crystal & space group & case & method & remark & result \\
\hline
Al(iPr-amd)Cl$_{2}$ on the Al-terminated NiAl(100) surface & - & iPr-amd: N,N'-diisopropylacetamidinate & rev-vdW-DF2 & this method missed its lab check on binding energies & harmonic free energy of adsorption at 10 Pa (200 °C) -1.01 eV; harmonic free energy of adsorption at 10 Pa (300 °C) -0.67 eV; harmonic free energy of adsorption at 10 Pa (400 °C) -0.33 eV \\
monoclinic (P21/c) Hf$_{0.5}$Zr$_{0.5}$O$_{2}$ where Y occupies 6.25% of the cation sites and Cl occupies 3.12% of the anion sites & - & no applied stress, one SQS realization with cell contents Hf$_{15}$Zr$_{15}$Y$_{2}$O$_{62}$Cl$_{2}$ & DFT-LDA & not checked against measurements & calculated band gap (counting any defect levels) 3.69 eV \\
indium phosphide (InP) & - & interstitial arsenic, uncharged, spin magnetic moment 1 μ$_{B}$ & r²SCAN + T-matrix and Boltzmann transport & this method missed its lab check; leaves out scattering by the defect's spin or reorientation; its structure depends on the supercell's size & threshold defect concentration (lowering the lattice thermal conductivity at 300 K by 10%) 6.2e+17 cm⁻³; threshold defect concentration (lowering the lattice thermal conductivity at 300 K by 50%) 1.3e+19 cm⁻³ \\
Ge4Se3S & P-1 & Au on Ge's site, an ordered alloy, on the 2i site with 1 S + 2 Se neighbours at a mean 2.53 Å, with the pure elements as reservoirs & r²SCAN+rVV10 with HSE06 band edges & not checked against measurements & formation energy with Fermi level in mid gap 0.79 eV; most stable charge with Fermi level in mid gap -1 e \\
germanium (Ge) & - & silicon on a lattice site complexed with indium on a lattice site, at the measured lattice, charge -1, atom: In with 1 Si at 2.52 Å and 3 Ge at 2.56 Å, part of the defect & HSE06 ΔSCF on r²SCAN geometries & such values missed their lab check, which had only other elements; one k-point can split like atoms by about 0.3 eV & core-level In 3d binding-energy shift (relative to In on Ge's site at charge -1) -0.01 eV \\
reaction of HF with Si(OH)$_{3}$–OSi(OH)$_{3}$ (model compound for SiO$_{2}$) that cleaves the Si–O linkage in aqueous solution & - & 6 additional explicit water molecules, 1 M etchant, associative mechanism & r²SCAN-D4/SMD//B3LYP-D4 & this method missed its lab check & Gibbs energy barrier at 25 °C (largest rise from the reactants or any minimum reached first) 37.4 kJ/mol; log10 of the Eyring rate per bond in s⁻¹ (25 °C, 1 mol/L of etchant) 6.2 \\
hydroxylated wurtzite ZnO(0001), with 5.6 bridging OH per nm² & - & surface Zn atom (bonded to 3 O, and to Cl of the adsorbate; 1.3 Å below the adsorbate-free surface's top heavy atom) beside reacted Si2Cl6 (split into Cl5Si2 (on O) and Cl (on Zn)), coverage 0.92 per nm² & r²SCAN ΔSCF on r²SCAN+rVV10 geometries & its lab check passed, but had no case like this; the slab has an unscreened polarization field; the slab's own field lowers the top's lines by roughly 0.2 eV against the substrate's; its calibration, in a metal, may not carry over; other products may be lower & core-level Zn 2p3/2 binding energy (from the vacuum level of the adsorbate-free surface, calibrated to one measured line) 1024.42 eV \\
CuPd & Pm-3m & cleavage on the (111) plane, interlayer spacing 0.86 Å at the cut, Cu termination on one face and Pd on the other & r²SCAN+rVV10 on r²SCAN geometries & not checked against measurements & relaxed work of separation (both faces together, in the 1×1 cell) 4.45 J/m²; rigid work of separation (both faces together, unrelaxed) 4.64 J/m²; peak traction (in rigid separation, estimated at r2SCAN's peak opening) 24.8 GPa \\
amorphous 2:3:1 indium-gallium-zinc oxide & - & In atom (with a share of the trapped electrons; neighbours O at 2.16, 2.16, 2.26 and 2.54 Å; nearest metal Ga at 2.67 Å; 1.78 Å from the defect) at an O vacancy holding one H (charge -1; as H on metal; the missing O was bonded to 1 In and 2 Ga; nearest metals In at 1.8 Å, Ga at 1.8 Å, Ga at 2.4 Å, Zn at 2.8 Å and In at 2.9 Å) & LAK ΔSCF on r²SCAN geometries & not checked against measurements; a learned potential made the glass; metals trap two of the electrons, and in HSE06 such forms are almost never as stable as charge +1; without the cell's charged background, about 0.2 eV higher per unit of positive charge & core-level In 3d binding-energy shift (relative to its element's mean in the defect-free film) 0.12 eV \\
an O vacancy near the interface of SiO2 on Si(001) (model 2) & - & 1.4 Å into the Si from interface 1, total charge 0, reaction: Si-Si + HCl → Si-Cl + H-Si & r2SCAN meta-GGA & one path at one site in one model; may include a change elsewhere in the stack; not checked against measurements & energy of the initial state relative to the neutral site alone and HCl in the gas -0.07 eV; energy of the transition state relative to the neutral site alone and HCl in the gas 1.27 eV; energy of the final state relative to the neutral site alone and HCl in the gas -0.09 eV \\
[Pb(SO$_{4}$)(OH)(H$_{2}$O)$_{3}$]- in aqueous media & - & square pyramidal, singlet, ligand bound by 1 sulfuryl O; ligand, in any protonation state: sulfate & ωB97M-V/SMD//B3LYP-D4 with 12 explicit outer waters & - & total intrinsic atomic orbital charge on the outer waters -0.36 e \\
diamond (carbon) & - & tin on a lattice site complexed with beryllium on a lattice site, charge -1, spin 1/2, about C3v symmetry, nucleus: C with 4 C at 1.54 Å, 3.95 Å from the atom with the most spin & HSE06 hybrid DFT & - & principal ¹³C hyperfine value (smallest in size) 11.9 MHz; principal ¹³C hyperfine value (middle in size) 11.9 MHz; principal ¹³C hyperfine value (largest in size) 12.5 MHz; core-polarization part of the isotropic ¹³C hyperfine coupling 0.25 MHz \\
reaction Ta((CH3)3CN)(N(CH3)2)3(NH2)* → Ta((CH3)3CN)(N(CH3)2)3* + NH2* on N-terminated ε-TaN(10-11) & - & - & harmonic transition-state theory on r²SCAN+rVV10//rev-vdW-DF2 & the same calculation in rev-vdW-DF2 missed its lab check on barriers & log10 of the forward rate constant in s⁻¹ (200 °C) 9.5; log10 of the forward rate constant in s⁻¹ (300 °C) 9.9; log10 of the forward rate constant in s⁻¹ (400 °C) 10.2; log10 of the backward rate constant in s⁻¹ (300 °C, per site at unit coverages) 0.6 \\
the aqueous cleavage of the In-O bond of In(OH)2(H2O)-OSn(OH)3 (a cluster model of an oxide of In, Ga, Zn or Sn, such as IGZO or ITO) by OH⁻ & - & 3 further explicit waters, etchant at 1 mol/L, hydrolysis & PBE0-D3(BJ)/SMD//B3LYP-D4 & this method missed its lab check; includes the metal's uptake of water; the metal may hold too few waters; forms with a further bridge, which can be much lower, were left out & Gibbs energy of the transition state relative to the separated reactants (In-O breaks and H transfer, 25 °C) -72.1 kJ/mol \\
the reaction Al(CH3)2* → Al(CH3)* + CH3* on Rh(100) & - & - & RPBE//rev-vdW-DF2 & this method puts whole depositions too far uphill & reaction energy (each species adsorbed separately) -0.80 eV \\
a regular Al-O bond near the interface of amorphous Al2O3 on amorphous Si3N4 & - & 1.1 Å into the amorphous Al2O3 from interface 1, total charge 0, reaction: Al-O + H2 → Al-H + H-O & r2SCAN meta-GGA & one path at one site in one model; not checked against measurements & energy of the initial state relative to the neutral site alone and H2 in the gas 0.53 eV; energy of the transition state relative to the neutral site alone and H2 in the gas 2.08 eV; energy of the final state relative to the neutral site alone and H2 in the gas 1.61 eV \\